DFT results

We ran DFT (r2SCAN) on ordered YIn2.5Ga0.5 (space group Pbam) and found that its density of states at the Fermi level is 0.45 per eV per atom.

When Ni8AlSi2 (space group Immm) is calculated with DFT (r2SCAN), the Im ε_inter at ħω = 0.5 eV is 70, the Im ε_inter at ħω = 0.75 eV is 57, the Im ε_inter at ħω = 1 eV is 52, the Im ε_inter at ħω = 1.25 eV is 41, the Im ε_inter at ħω = 1.5 eV is 34 and the Im ε_inter at ħω = 2 eV is 18.

When ordered Ta1.5Nb0.5InC (space group P3m1) is calculated with DFT (r2SCAN), the optical dielectric constant (real part, 633 nm) is 8.5 and the imaginary relative permittivity (2nk) at 633 nm is 15.

We ran DFT (r2SCAN) on Cu4 Nb5 Si4 (space group I4/m) and found that its bulk modulus is 194 GPa.